Computed values

At the GGA-PBEsol level, Al7As5Sb2 (R3m) (at 1.5 GPa) (remark: without LO-TO splitting) shows a highest-frequency Γ mode without LO–TO splitting of 386 cm-1. According to HSE06 hybrid DFT, MgLiCuZn (F-43m) has a bulk modulus B0 of 49 GPa. At the r2SCAN meta-GGA level, CdSe3Zn2 (P3m1) (at 1.5 GPa) shows a volume per atom of 24.1 Å3/atom. According to DFT-LDA, GeSi2Sn2 (R-3m) has a volume per atom of 25.6 Å3/atom. According to GGA-PBEsol, At2Cs2I2Pb (I4/mmm) (at 1.5 GPa) has an ε∞ (isotropic average) of 5.341 and a directionally averaged long-wavelength refractive index of 2.311. At the SevenNet-l3i5 (machine-learned potential) level, AuGaGdZn2 (I-4m2) shows an E_form of -0.48 eV per atom. At the GGA-PBEsol level, Al4CuPtSc2 (Amm2) shows a lowest zone-center optical phonon frequency (negative if imaginary) of 117.0 cm-1, a total EPC strength λ of 0.254 and an electron MFP at 300 K of 10.41 nm. According to GGA-PBEsol, Br2PSbSr4 (I-4m2) has a hole conductivity effective mass (directional harmonic mean) of 0.491 mₑ, a VRH shear modulus G of 18.67 GPa, a Young's modulus (Voigt–Reuss–Hill average) of 46.32 GPa, a maximum zone-centre phonon frequency ω_max of the modelled cell of 250.1 cm-1, a mixing enthalpy with respect to I41/amd Sr2SbBr and I41/amd Sr2PBr of 13.31 meV atom⁻¹ and a Poisson's ratio from the Hill-averaged bulk and shear moduli of 0.240. At the PET-OMAD-S (machine-learned potential) level, rocksalt AgCl (Fm-3m) (+1.6% [111] uniaxial strain, lateral dimensions fixed) shows a strain energy Es of 0.942 meV atom⁻¹ and a uniaxial stress (+ tensile, − compressive) of 0.951 GPa. According to DFT-LDA, S2Se4Ti3 (P3m1) has an average DOS within approximately ±0.2 eV of the Fermi level of 0.321 states/eV per atom. According to HSE06+BSE, Al2MgO6Sn (R3) has a refractive index n at 589 nm with electron-hole interaction of 1.936. At the B3PW91 level, Cu3PS4 (Pmn21) (biaxial ε∥ = +1.6%, (001) plane) shows a calculated smallest valence-to-conduction band gap at the same k-point of 2.576 eV. According to GGA-PBEsol, Mo2RuAl (P4mm) has an average DOS within approximately ±0.2 eV of the Fermi level of 0.797 states/eV per atom, a mean Fermi speed of 3.030 10⁵ m/s, an unscreened plasma energy averaged over polarisation directions of 4.271 eV, an unscreened plasma energy in the basal plane of 4.569 eV, an intraband plasma energy for polarisation parallel to the c axis of 3.603 eV and a product of resistivity and electron mean free path, averaged over directions of 10.82 10⁻¹⁶ Ω m². According to SCAN, O5Sb2Sr2 (C2/m) (remark: doubtful: it includes the strain energy of another functional's geometry) has an E_form of -2.10 eV per atom. At the OFR2 level, Co2C (Pnnm) shows an average DOS within approximately ±0.2 eV of the Fermi level of 0.937 states/eV per atom. At the r2SCAN+D3(BJ) level, SnPtS2Se2 (P2/m) shows a length of lattice vector a of 5.752 Å, a lattice constant b of 3.699 Å, a c lattice constant of 6.362 Å, a theoretical density of 6.575 g/cm3, a nearest-neighbor distance averaged over all atoms of 2.468 Å and an average distance from Se to its 3 nearest neighbors of 2.563 Å.